Computed values

Within DFT-PBEsol, layered hexagonal (held flat) ZnO with Mg on 33.3% of the cation sites (clamped to the wurtzite phase's (0001) plane at +3% biaxial strain, one quasi-random Zn32Mg16O48 cell) (remark: not checked against measurements) is found to have an a-axis lattice parameter of 3.342 Å and a lattice parameter c of 4.529 Å.
S at the Ir(111)/TiN(111) coincidence interface with N-terminated TiN (area per solute 1.02 nm², supercell with 16:13 surface cells, rotation angle 13.9°, in-plane strains in TiN of 0.8% and 0.8%) was studied in DFT-r2SCAN (remark: this method missed its lab check; an idealized interface, with no sites tried inside the TiN), where its change in Griffith work of interfacial separation per solute atom (Rice-Wang, negative if embrittling), solute on the TiN fracture surface equals 0.59 eV and its segregation-induced change in W_sep per unit area (solute staying on the TiN fracture surface) equals 0.09 J/m².
Within ωB97M-V without VV10//ωB97X-D3(BJ), gaseous AlMe(O2CH) (name: (formato)(methyl)aluminium) (remark: not checked against measurements) is found to have an orientationally averaged static electronic polarizability of 9.89 Å^3.
Within DFT-r2SCAN, a 3C-SiC crystal (F-43m) with 3.0×10²¹ tellurium atoms per cubic centimeter incorporated on 6.25% of its silicon sites (neutral dopants arranged periodically, fixed undoped r2SCAN cell, without spin-orbit interaction) (remark: not checked against measurements) is found to have a zone-folding-corrected Fermi velocity ratio vF(doped)/vF(undoped band) of 0.95, a Fermi-surface spectral weight of the unfolded band of 93 %, a fraction of the band's weight on tellurium at the Fermi surface of 22 % and a projected weight of the undoped band on the atom to be replaced, at the Fermi surface of 4.9 %.
H2PO4⁻-mediated hydrolysis of the Si–O linkage in the SiO2 model compound Si(OH)F2-OSiH3 under aqueous conditions (1 M etchant, 3 more waters treated explicitly, associative channel) was studied in ωB97M-V/SMD//B3LYP-D4 (remark: this method missed its lab check), where its electronic energy change on forming the reactant complex from the isolated reactants equals -50.3 kJ/mol, its electronic energy ΔE of the first TS (formation of the silicon-oxygen bond) with the isolated reactants as zero equals -36.6 kJ/mol, its electronic energy of INT1 (adduct) relative to the isolated reactants equals -45.0 kJ/mol, its ΔE_elec of the H-transfer transition state TS2 vs. separated reactants equals -39.1 kJ/mol, its electronic energy of the second intermediate (adduct) relative to the isolated reactants equals -56.2 kJ/mol and its electronic energy of the third saddle point (H transfer) relative to the separated-reactant limit equals -25.0 kJ/mol.
Within ωB97X-D3(BJ), gaseous CF⁻ (triplet, anion of: carbon monofluoride) is found to have a R_C–F of 1.430 Å.
An O atom (bonded to 1 Ga and 2 Zn; to 1 Ga and 3 Zn without the defect; 3.96 Å from the defect) at an O vacancy holding one H (charge +1; as H on metal; the missing O was bonded to 1 In, 1 Ga and 2 Zn; nearest metals Ga at 1.9 Å, Zn at 2.3 Å, Zn at 2.4 Å, In at 2.5 Å and Zn at 3.2 Å) in amorphous InGaZnO4 was studied in DFT-r2SCAN (remark: not checked against measurements; a learned potential made the glass; without the cell's charged background, about 0.2 eV higher per unit of positive charge; with the core hole its sign may differ), where its O 1s XPS binding energy shift (initial-state approximation) referenced to the mean of all O sites in the defect-free film equals -0.08 eV and its O 1s binding energy shift without final-state effects, relative to the same atom in the absence of the defect equals -0.54 eV.
Si-Si bond cleavage in SiH2(SiH3)-SiH3 (a cluster model of silicon) by NH2O⁻ in aqueous solution (1 M etchant, 3 more waters treated explicitly, associative channel) was studied in ωB97M-V/SMD//B3LYP-D4 (remark: this method missed its lab check; the change with temperature is unreliable), where its activation free energy at 80 °C (largest rise from the reactants or any earlier minimum) equals 71.8 kJ/mol and its log10 of the pseudo-first-order Eyring rate constant per bond in s⁻¹ at 80 °C and 1 mol/L etchant equals 2.2.
Within DFT-r2SCAN, a stack of Al2O3 on Si(001) (interface 1, the upper (001) face of Si against Al2O3) (remark: one small model of the interface; the same calculation in HSE06 missed its lab check) is found to have a valence band offset, E_VBM(Si) − E_VBM(a-Al2O3) of 1.59 eV and a CBO, CBM of a-Al2O3 minus CBM of Si of 2.03 eV.
Within binary-encounter-Bethe (BEB) theory on Hartree-Fock orbitals with an ωB97M-V threshold, gaseous NMe2Pr (name: N,N-dimethylpropylamine) (remark: not checked against measurements) is found to have an electron-impact ionisation rate coefficient for Maxwellian electrons at kT = 2 eV of 4e-16 m³/s, an electron-impact ionisation rate coefficient for Maxwellian electrons at kT = 3 eV of 2.9e-15 m³/s, an electron-impact ionisation rate coefficient for Maxwellian electrons at kT = 5 eV of 1.9e-14 m³/s and an electron-impact ionisation rate coefficient for Maxwellian electrons at kT = 10 eV of 1e-13 m³/s.
The band of the antisymmetric N-C stretch of CH3 bonded to N (mixed with the rock of CH3 bonded to N; skeletal bend at Ru bonded to N and 9 Ru; one mode per cell) at the reacting site before the step NMe2* + H* → HNMe2 (earlier: HNMe2 dissociates at a bond to H) on bare Ru(0001) (1.0 nm² cell) was studied in r2SCAN+rVV10 (remark: such values missed their lab check in r2SCAN+rVV10), where its harmonic frequency ω equals 1135 cm-1.
Within PBEsol ΔSCF on r2SCAN geometries, the mean line of the regular Hf atoms 3 to 5.5 Å from the metal in the monoclinic HfO2(010) in a stack of O-enriched TiN(001)/monoclinic HfO2(010)/TiN(001) heterostructure (O excess of 3.7 nm⁻²) (remark: one small model of the interface; the oxide's binding energies are probably too high) is found to have a Hf 4f binding-energy shift from gaseous HfF4 (Fermi-level reference for the solid, vacuum-level reference for the gas) of -8.42 eV.
An O atom (neighbours In at 2.07 Å (which has 5 O), Zn at 2.12 Å (4 O), In at 2.21 Å (6 O), In at 2.55 Å (5 O); 2.93 Å from the defect) at an O vacancy (charge +2; the missing O was bonded to 3 In; nearest metals In at 1.9 Å, In at 2.1 Å, In at 2.6 Å, Zn at 2.9 Å and Zn at 3.3 Å) in amorphous In-Zn-O with In:Zn = 1:1 (broadening of 1 eV, energy axis shifted so the ZnO peak matches experiment) was studied in r2SCAN with a full core hole (remark: not checked against measurements; a learned potential made the glass), where its σ_peak (O K-edge absorption, 1st of 2 peaks) equals 0.99 Mb and its σ_abs at O K-edge peak 2 of 2 equals 0.98 Mb.
Within HSE06-D3(BJ)//r2SCAN+rVV10, the etch step (*Si)GeF3 + *Si-F → *Si + *Si + GeF4(g) (GeF4 leaving, with a neighbour's F; once the site has reacted with 2 F2) on Si0.5Ge0.5(100)(2×1) with one F per dimer atom (reactant-state bonds at one Ge centre: r(Ge–F) = 1.70/1.74/1.75 Å, r(Ge–Si) = 2.38 Å, cell area = 1.22 nm²) (remark: not checked against measurements; one random arrangement of the alloy; other bonds change too) is found to have a ΔE_rxn before desorption of the products of 1.96 eV.
Within B2GP-PLYP-D3(BJ)//ωB97X-D3(BJ), the gas-phase dissociative ionization e⁻ + SnCl(OMe) → Sn(OMe)⁺ + Cl + 2 e⁻ (remark: not checked against measurements) is found to have a thermochemical onset at 0 K of 10.51 eV.
the gas-phase ion-pair formation e⁻ + SiI(NMe2) → Si(NMe2)⁺ + I⁻ + e⁻ was studied in B2GP-PLYP-D3(BJ)//ωB97X-D3(BJ) (remark: not checked against measurements), where its thermochemical onset at 0 K equals 6.45 eV.
orthorhombic InLi2 in Cmcm (r²SCAN geometry, c < a < b setting) was studied in PBEsol + Boltzmann transport with a constant relaxation time (remark: the same calculation in r2SCAN missed its lab check on Hall coefficients for a constant mean free path), where its ordinary low-field Hall coefficient RH for B ∥ a at 295 K (negative for electrons) equals 1.93 ×10⁻¹⁰ m³/C, its low-field ordinary Hall constant at 295 K for a field applied along the b direction (positive if hole-like) equals 0.771 ×10⁻¹⁰ m³/C, its initial slope dρ_H/dB of the ordinary Hall resistivity at 295 K for B ∥ c (negative if electron-like) equals 1.77 ×10⁻¹⁰ m³/C and its directional mean of the ordinary Hall coefficient for ωcτ ≪ 1 at 295 K (RH < 0 for electrons) equals 1.49 ×10⁻¹⁰ m³/C.
In experiments on ZrSi2 (Cmcm), the work function is 3.95 eV. The (011) facet of orthorhombic ZrSi2 (zirconium disilicide) in Cmcm (outer planes as cut: Si/Si/Zr/Si2 at depths of 0.0/0.4/0.6/1.1 Å, axes: 3.7 × 14.8 × 3.7 Å) was studied in RPBE//rev-vdW-DF2 (remark: not checked against measurements; the surface reconstructs far from this termination), where its WF equals 4.23 eV.
Within ωB97M-V//PBE0-D3(BJ), the gas-phase reaction P(SiH3)Cl2 → PCl2 + SiH3 is found to have a BDE at 298 K of 257.8 kJ/mol, a reaction free energy at 298 K and 1 bar of 211 kJ/mol, a reaction free energy at 500 K and 1 bar of 178 kJ/mol and a reaction free energy at 700 K and 1 bar of 147 kJ/mol.
Within DLPNO-CCSD(T)/CBS//B3LYP-D4 plus ωB97M-V/SMD solvation, the aqueous cleavage of the Si-O bond of SiH3-OH by HF with H3O⁺ (3 further explicit waters, etchant at 1 mol/L, its parts already together, associative path) (remark: this method missed its lab check) is found to have an activation free energy at 25 °C (largest rise from the reactants or any earlier minimum) of 51.7 kJ/mol and a log10 k (Eyring, per bond, k in s⁻¹, 25 °C, 1 M preassociated etchant) of 3.7.
gaseous GaF3(NCMe)⁺ (doublet, cation of: (acetonitrile)trifluorogallium) was studied in ωB97X-D3(BJ), where its zero-point vibrational energy (ZPVE) equals 1.452 eV.
Within r2SCAN+rVV10, the reaction Si-N + NH3 → Si-NH2 + H-N of one molecule with one Si-N bond in amorphous SiCN:H with a hydrogen content of 39 at.% (simulation cell Si36N22C28H54) (one scissile bond of 1.77 Å, selected for a low-energy TS, Si under attack linked to 2 N and 2 C, leaving-group N linked to 1 H and 2 Si at 116° and 118° to the scissile bond) (remark: barely checked against measurements; the glass is a bond-switching model; probably about 0.2 eV too low, to judge by coupled cluster on molecules) is found to have a transition-state energy relative to the gas-phase molecule and pristine glass of 0.71 eV and an activation energy Ea from the lowest-energy pre-reaction state at the bond of 1.16 eV.
Within r2SCAN on HSE06 geometries, oxygen-site carbon in alpha-aluminium oxide (charge +1, spin 1/2, about C1 symmetry, nucleus: O with 4 Al at 1.84 to 2.17 Å, 2.51 Å from the atom with the most spin) (remark: this charge is never the stable one) is found to have an e²qQ/h for ¹⁷O of 2.04 MHz and a spin-up minus spin-down electron count in the atom's Voronoi cell of 0.061 electrons.
Within LC-ωPBE-D3(BJ)/SMD//B3LYP-D4, the aqueous Si(GeH3)(OH)2-GeH3 + HF2⁻ reaction (Si–Ge cleavage, SiGe cluster model) (1 M etchant, 3 more waters treated explicitly, associative channel) (remark: this method missed its lab check; the change with temperature is unreliable; ωB97M-V's barriers for Ge and SiGe are far above those from measured etch rates) is found to have a log10 of the pseudo-first-order Eyring rate constant per bond in s⁻¹ at 80 °C and 1 mol/L etchant of 2.1.
gaseous cyclo[C(CH3)(SiI3)CHCHCHCH] (10 Pa in 100 Pa of N2) was studied in unimolecular rate theory on r2SCAN-D4//PBE0-D3(BJ) (remark: the same calculation in ωB97M-V missed its lab check on main-group rates; faster routes may be missing), where its lg(k_upper / s⁻¹) at 100 °C, one-step unimolecular decomposition, sum over channels equals -10.8, its lg(k_upper / s⁻¹) at 200 °C, one-step unimolecular decomposition, sum over channels equals -4.1, its lg(k_upper / s⁻¹) at 300 °C, one-step unimolecular decomposition, sum over channels equals 0.2, its lg(k_upper / s⁻¹) at 400 °C, one-step unimolecular decomposition, sum over channels equals 3.1 and its lower bound on the temperature at which the total one-step unimolecular decomposition rate reaches 0.01 s⁻¹ equals 245 °C.
gaseous ScBr (name: scandium monobromide) was studied in B2GP-PLYP-D3(BJ)//ωB97X-D3(BJ) (remark: not checked against measurements), where its vertical detachment energy of the anion equals 1.25 eV.
Within HSE06-D3(BJ)//r2SCAN+rVV10, the reaction Hf(NMe2)4 → Hf(NMe2)3* + NMe2* (dissociative adsorption) on bare rutile TiO2(110) (1.15 nm² surface cell) (remark: not checked against measurements; charge probably enters the slab's conduction band, so it's sensitive to the k-mesh and method; sensitive to the slab's thickness) is found to have an E_ads before reaction (negative = bound) of -2.81 eV.
An In atom (with a share of the trapped electrons; neighbours O at 2.16, 2.18, 2.21 and 2.37 Å; nearest metal In at 2.92 Å; 2.87 Å from the defect) at interstitial H (charge -1; as a hydroxyl; nearest metals Ga at 2.4 Å, In at 2.8 Å, In at 2.9 Å, In at 3.1 Å and Ga at 3.1 Å) in amorphous 3:2:1 indium-gallium-zinc oxide was studied in HSE06 ΔSCF on r2SCAN geometries (remark: not checked against measurements; a learned potential made the glass; metals trap two of the electrons, and in HSE06 such forms are almost never as stable as charge +1; includes a lasting rearrangement of the glass; without the cell's charged background, about 0.2 eV higher per unit of positive charge), where its EB(In 3d) − ⟨EB(In 3d, defect-free film)⟩ equals -0.23 eV.
Within PBEsol on HSE06 geometries, antisite gallium on the nitrogen sublattice in α-gallium(III) nitride (charge +1, spin 3/2, about C3v symmetry, nucleus: Ga with 4 N at 1.92 to 1.96 Å, 4.94 Å from the atom with the most spin, mean of 3 alike) is found to have a ⁶⁹Ga quadrupole coupling constant of -10.4 MHz and a spin-up minus spin-down electron count in the atom's Voronoi cell of 0.009 electrons.
Within r2SCAN+rVV10, an O vacancy near the interface of amorphous Al2O3 on bixbyite In2O3(001) (1.9 Å into the amorphous Al2O3 from interface 1, total charge 0, reaction: the O vacancy + H2 → 2 H on its cations) (remark: one path at one site in one model; not checked against measurements) is found to have a FS energy referenced to the separated reactants, neutral site and gas-phase H2 of -0.30 eV.
Within harmonic transition-state theory on optB88-vdW//rev-vdW-DF2, CCHCHCHC* → CHCHC* + CHC* on Rh(211) (remark: the same calculation in rev-vdW-DF2 missed its lab check on barriers) is found to have a log10 of the forward rate constant in s⁻¹ at 200 °C of 0.7, a log10 of the forward rate constant in s⁻¹ at 300 °C of 2.9, a log10 of the forward rate constant in s⁻¹ at 400 °C of 4.4 and a log10 of the reverse rate constant in s⁻¹ at 300 °C, per site at unit coverages of 1.7.
An O atom (bonded to 1 In, 1 Ga and 2 Zn; 3.41 Å from the defect) at an O vacancy (charge 0; the missing O was bonded to 3 In and 1 Ga; nearest metals In at 2.0 Å, In at 2.1 Å, In at 2.3 Å, Ga at 2.6 Å and In at 3.5 Å) in amorphous 5:1:3 indium-gallium-zinc oxide was studied in HSE06 on r2SCAN geometries (remark: such values missed their lab check; a learned potential made the glass; it may ionize in a larger cell), where its ¹⁷O NMR quadrupolar coupling parameter C_Q equals 3.54 MHz.